a single Cu adatom on Cu(100) with Pb in a quarter of its top layer was studied in r2SCAN+rVV10 (remark: the adatom is metastable, as it's lower once it enters or rearranges the surface; the added element's arrangement is assumed), where its nearest Cu neighbor distance at the minimum-energy binding site equals 2.33 Å, its height above the topmost atom of the clean surface at the most stable adsorption site equals 0.82 Å, its Bader charge at the most stable site equals -0.03 e and its magnitude of the Hirshfeld atomic spin population N↑ − N↓ of the adatom at the minimum-energy site equals 0.00 Bohr magnetons.